First-principles data

With transition-state theory on rev-vdW-DF2//r2SCAN+rVV10, we obtain for (1,3-cyclohexadiene)(p-cymene)ruthenium adsorbed on a full inhibitor layer of aniline (bound by aniline → C6H6N* + ½ H2; 4.5 per nm²) on bare (100) face of TiN (A = 1.78 nm², P = 10 Pa) (remark: not checked against measurements; with estimated vibrations) a log10(θ) at adsorption-desorption equilibrium for the intact molecule, 250 °C, reactions ignored of -10.6.